Calculated properties

Calculations on MnSb2Th [P4/nmm, no. 129] with DFT (r2SCAN) yield a volume per atom of 25 Å3/atom.

With hybrid DFT (HSE06), we obtain for ordered CdHf0.5Ti0.5O3 [R3, no. 146] a calculated electronic band gap of 4.1 eV.

In experiments on CdSe2O5 (phase not stated), the formation enthalpy is -827.7 kJ/mol (298 K, approximate, derived from dissolution enthalpy, acid solution calorimetry). With DFT (PBE), we obtain for CdSe2O5 [C2/c] an E_f of -0.9 eV/atom.

Calculations on F6Mn2Na [P1, no. 1] with r2SCAN+U yield an E_f of -2.9 eV/atom.

With DFT (r2SCAN), we obtain for Ga2IrRh [Fm-3m, no. 225] a magnetic moment of 0.0 μB per atom.

With DFT (r2SCAN), we obtain for Cr3Mn2Rh [P4/mmm, no. 123] a magnetic moment of 0.8 μB per atom.

With DFT (PBE), we obtain for nickel tantalate [P4_2/mnm, no. 136] a crystal density of 8.23 g/cm3, an E_hull (compound itself excluded from the hull) of 35 meV per atom and a cohesive energy (E_coh) of 6.78 eV/atom.

With DFT (r2SCAN), we obtain for Bi4CaTi3 [Fmmm, no. 69] a crystal density of 8.68 g/cm3, an E_hull (compound itself excluded from the hull) of -52 meV per atom, a cohesive energy (E_coh) of 3.62 eV/atom and an electronic DOS g(EF) of 0.34 per eV per atom.

With DFT (PBE), we obtain for Ta2RuB2 [P4/mnc] an E_f of -0.7 eV/atom.

With DFT (r2SCAN), we obtain for MgSn2F6 [P21/c] a crystal density of 3.98 g/cm3, an E_hull (compound itself excluded from the hull) of 21 meV per atom and a cohesive energy (E_coh) of 4.36 eV/atom.

Calculations on F6MnPd2 [P2_1, no. 4] with r2SCAN+U yield a volume per atom of 14 Å3/atom.

Calculations on BaMn2OS2 [P4/mmm, no. 123] with a test of r2SCAN+rVV10's magnetic order (no splitting calculated) yield an average altermagnetic spin splitting (HSE06) of 0.000 eV.

With DFT (r2SCAN), we obtain for CaFeO5P [C2/c, no. 15] a crystal density of 3.77 g/cm3, an E_hull (compound itself excluded from the hull) of 25 meV per atom and a cohesive energy (E_coh) of 5.61 eV/atom.

With PBEsol, at 300 K with vibrations, we obtain for Al2AsO6Tl [P312, no. 149] a mean atomic volume at T = 300 K from the PBEsol functional with lattice vibrations of 14.08 Å3/atom.

Calculations on cobalt metaborate [I-4, no. 82] with PBEsol+U+V (U and V by linear response) yield a largest magnetic moment on any atom calculated with PBEsol+U+V of 2.56 μB.

With r2SCAN+U+rVV10, we obtain for CrO6RuSr2 [R-3, no. 148] a magnetic moment of 0.0 μB per atom.